Within PBE+D3(BJ), a sheet of CdGeCl6 (R3) (2 layers) (remark: doubtful) is found to have an IP of 7.73 eV.
Within HSE06@PBE, orthorhombic HfO₄Sn(100) (Cmmm) (film 10.2 angstroms in thickness) is found to have an IP of 8.49 eV.
The (11-20) surface of TiSi3C4 (P3m1) (7.8 Å film) was studied in DFT-HSE06, where its IP equals 5.09 eV.
A (010)-oriented surface of herzenbergite (SSn) (film 10.1 angstroms in thickness) was studied in DFT-PBE, where its IP equals 5.11 eV. In the lab, SSn (Pnma) shows an ionisation energy of 4.71 eV (single crystal, 300 K, XPS).
Within HSEsol, the (110) surface of chalcopyrite MgSiAs2 (I-42d) (10.5 Å film) is found to have an IP of 5.70 eV.
Within DFT (LDA), beta-N₄Si₃(0001) (film 5.8 angstroms in thickness) is found to have an IP of 6.37 eV.
Within DFT (LDA), trigonal Al₂AsGaP₂(112̄0) (P3m1) (film 3.9 angstroms in thickness) is found to have an IP of 5.94 eV.
Within DFT (LDA), the (11-20) surface of BeCdHgSe3 (P3m1) (4.1 Å film) is found to have an IP of 6.09 eV.
A two-dimensional crystal of MoS₃Se₃W₂ was studied in DFT-r2SCAN (remark: doubtful), where its IP equals 5.55 eV.
rhombohedral AlGaPSb(112̄0) (R3m) (film 4.2 angstroms in thickness) was studied in DFT (LDA), where its IP equals 5.45 eV.
Within DFT-PBE, rhombohedral In₄NP₃(112̄0) (R3m) (film 6.1 angstroms in thickness) is found to have an IP of 5.05 eV.
Within DFT-PBE, tetragonal Br₄Cd₃F₂(100) (I4/mmm) (film 8.1 angstroms in thickness) is found to have an IP of 7.23 eV.
The (010) surface of InAlGa2S6 (Cm) (3.7 Å film) was studied in HSE06@PBE, where its IP equals 6.39 eV.
Within AM05, orthorhombic GaIn₂Sb₃(100) (Imm2) (film 6.8 angstroms in thickness) is found to have an IP of 4.48 eV.
antifluorite Li₂Te(111) (film 11.3 angstroms in thickness) was studied in vdW-DF-cx, where its IP equals 4.54 eV.
Within r²SCAN+D3(BJ), a two-dimensional crystal of trigonal CaH₂O₂ (P3̄m1) (1L nanosheet) is found to have an IP of 5.21 eV.
Within DFT-HSE06, a neutral hafnium-on-zirconium antisite in a sheet of ordered Hf₀.₅Zr₀.₅Se₂ (36-atom host supercell) is found to have an IP of 5.99 eV.
Within PBE+D4, rhombohedral GaInO₃(0001) (R3̄) (film 18.8 angstroms in thickness) is found to have an IP of 6.16 eV.
Within DFT (LDA), tetragonal ordered Mg₀.₅Zn₀.₅O(001) (I4₁/amd) (film 6.4 angstroms in thickness) is found to have an IP of 4.85 eV.
A neutral sulfur-site vacancy in a sheet of SSb₂SeTe (35-atom host supercell) was studied in DFT-PBE (remark: doubtful), where its IP equals 4.99 eV.
A sheet of InGaSe2 (R3m) (2 layers) was studied in PBE0@PBE (remark: doubtful), where its IP equals 6.10 eV.
Within DFT-PBEsol, a neutral C vacancy (next to 2 Ge and 1 Sn) in a sheet of SnGeC2 (32-atom cell) is found to have an IP of 4.36 eV.
The (11-20) surface of HgZnSSe (P3m1) (6.0 Å film) was studied in DFT-HSE06, where its IP equals 6.31 eV.
rhombohedral ordered Cd₀.₅Zn₀.₅Se(112̄0) (R3m) (film 6.2 angstroms in thickness) was studied in DFT-PBEsol, where its IP equals 5.66 eV.
β-Ag₂Te(010) (P2₁/c) (film 9.1 angstroms in thickness) was studied in DFT-PBE, where its IP equals 4.72 eV.
trigonal CGe₄Si₃(112̄0) (P3m1) (film 3.7 angstroms in thickness) was studied in DFT-PBEsol, where its IP equals 4.83 eV.
Ruddlesden-Popper Ba₂O₄Pb(001) (film 19.9 angstroms in thickness) was studied in WC, where its IP equals 4.02 eV.
monoclinic ordered Hf₀.₅Ti₀.₅O₂(001) (C2/m) (film 21.6 angstroms in thickness) was studied in DFT-PBE, where its IP equals 6.19 eV.
Within DFT-PBE, the (0001) surface of MgCuO3 (R-3) (9.1 Å film) is found to have an IP of 7.38 eV.
Within DFT-PBEsol, the (11-20) surface of CdHgTe2 (P3m1) (6.9 Å film) is found to have an IP of 5.31 eV.
Within DFT-r2SCAN, tetragonal ordered Hg₀.₂Mg₀.₈Te(100) (I4̄) (film 10.2 angstroms in thickness) is found to have an IP of 5.80 eV.
A two-dimensional crystal of CdI2-type HfS₂ (layer count 4) was studied in DFT-HSE06, where its IP equals 6.85 eV.